First-principles data

DFT (PBEsol) predicts that cubic Ge3N4 in I-43d, No. 220 (remark: doubtful: it includes the strain energy of another functional's geometry) has an energy relative to the P63/m structure of 48.42 meV/atom. DFT (PBEsol) predicts that HfZrO3S in Pmm2 (remark: doubtful) has a hole mass (harmonic mean over directions) of 1.151 m_e. SevenNet-0 (machine-learned potential) gives monoclinic hafnium zirconium niobium oxide HfZr2NbO8 in Cm, No. 8 a volume of 14.4 Å³/atom. DFT (PBEsol) gives rhombohedral zirconium ruthenium nitride ZrRuN2 in R-3m, No. 166 (+2.4% shear strain between [0001] and [1-100]) an energy relative to the unstrained cell of 4.035 meV/atom and a shear stress of 5.213 GPa. GFN1-xTB (tight binding) predicts that Ti2CN in Cmmm (+2.4% shear strain between [001] and [100]) has an energy relative to the unstrained cell of 2.238 meV/atom and a shear stress of 3.138 GPa. DFT (PBEsol) gives orthorhombic ordered Sn0.25Si0.75O2 in Cmmm, No. 65 (+2.4% uniaxial strain along [100]) a static dielectric constant of 14.3. DFT (LDA) predicts that NbMoS3Se in P3m1 has a density of states within about 0.2 eV of the Fermi level of 0.461 states/eV per atom. DFT (PBE) predicts that monoclinic Ge2SiN4 in Cc, No. 9 has a lattice constant a of 6.787 Å, a lattice constant b of 9.526 Å, a lattice constant c of 5.835 Å, a density of 4.957 g/cm³, a mean distance to the nearest neighbour of 1.794 Å and a β of the conventional cell of 125.4 °. RPBE gives fluorite-type PtAl2 in Fm-3m (-1% biaxial strain in the (001) plane) a density of states within about 0.2 eV of the Fermi level of 0.402 states/eV per atom, a mean Fermi velocity of 9.788 10⁵ m/s, an energy relative to the unstrained cell of 1.365 meV/atom and a mean in-plane stress, positive in tension of -1.345 GPa. PET-OMat-S (machine-learned potential) predicts that LuMnNi4In2 in R-3m (-0.8% biaxial strain in the (0001) plane) has a volume of 15.1 Å³/atom. DFT (r2SCAN) predicts that cubic manganese cadmium oxide MnCd3O4 in Pm-3m, No. 221 (remark: not the ground state; doubtful: it includes the strain energy of another functional's geometry) has a formation energy of -1.38 eV/atom. EAM (force field) gives tetragonal intermetallic Fe2Co3Pd3 in P-4m2, No. 115 a volume of 12.8 Å³/atom. DFT (PBEsol) gives orthorhombic niobium tungsten molybdenum silicide NbW2Mo2Si10 in Fmmm, No. 69 (+1.6% biaxial strain in the (100) plane) a volume of 13.9 Å³/atom. PW91 predicts that CdPtAs2 in R3m has a density of states within about 0.2 eV of the Fermi level of 0.557 states/eV per atom and a mean Fermi velocity of 5.705 10⁵ m/s. DFT (r2SCAN) gives δ-TiN a bulk modulus of 300 GPa. Measurements on it find a bulk modulus of 270 GPa (polycrystal, 298 K). BLYP predicts that PtNiCu2Al4 in Pmm2 (+2.25% shear strain between [001] and [010]) has a theoretical band gap of 0.00 eV. DFT (PBEsol) gives a free-standing 2D crystal of ordered WTe1.5S0.5 (remark: doubtful) an ionization potential of 4.65 eV. SevenNet-0 (machine-learned potential) gives PdPt in P4/mmm (on the lattice of NiPt) (remark: without LO-TO splitting) a highest zone-center phonon of 240 cm-1. PET-MAD-S 1.6 (machine-learned potential) predicts that In8P6AsSb in Cm has a bulk modulus of 60 GPa. MACE-MPA-0 (machine-learned potential) gives orthorhombic intermetallic Ni3Ag3Sn2 in Pmm2, No. 25 a lowest optical phonon at the zone centre (negative if imaginary) of 55.83 cm⁻¹. DFT (PBE) predicts that monoclinic ordered Hf0.25Ti0.75O2 in C2/m, No. 12 (-3% uniaxial strain along [010]) has a theoretical band gap of 1.99 eV. AM05 predicts that SiGe2 in P-6m2 has a volume of 22.0 Å³/atom. GW (G0W0@PBE) predicts that rhombohedral ordered CsCl0.5Br0.5 in R-3m, No. 166 has a theoretical smallest direct gap of 6.968 eV. DFT (PBEsol) gives LaBi2 in Cmce a volume of 32.3 Å³/atom. MACE-MPA-0 (machine-learned potential) predicts that monoclinic SnHfSiO6 in P2, No. 3 has a volume of 20.2 Å³/atom. SevenNet-0+D3(BJ) (machine-learned potential) predicts that trigonal magnesium cadmium zinc oxide MgCd2ZnO4 in P3m1, No. 156 has an elastic constant C44 of 20.78 GPa, a Poisson's ratio (Hill average) of 0.391, a longitudinal speed of sound in a polycrystal of 5.074 km/s, a transverse speed of sound in a polycrystal of 2.145 km/s and an elastic Debye temperature of 297.9 K. DFT (PBEsol) predicts that trigonal scandium indium aluminum oxide ScInAl2O6 in P-3m1, No. 164 has a theoretical band gap of 2.90 eV. DFT (PBE) predicts that monoclinic GaAl2BN4 in Pm, No. 6 (at 3 GPa) has a theoretical smallest direct gap of 3.281 eV. DFT (PBE) gives Ba3Ti2SnO9 in Cmmm (-1% biaxial strain in the (001) plane) (remark: doubtful) a hole mass (harmonic mean over directions) of 1.202 m_e. LDA (VWN) predicts that tetragonal GeO in P4/nmm, No. 129 has a hole mass (harmonic mean over directions) of 1.145 m_e. DFT (PBEsol) gives rock-salt ZrN (-0.8% uniaxial strain along [110]) a density of states within about 0.2 eV of the Fermi level of 0.323 states/eV per atom, a mean Fermi velocity of 10.34 10⁵ m/s, an energy relative to the unstrained cell of 0.754 meV/atom and a uniaxial stress, positive in tension of -2.653 GPa. hybrid DFT (HSE06) gives cubic magnesium nickel chromium oxide MgNiCr4O8 in F-43m, No. 216 a magnetic moment of 1.00 μB/atom.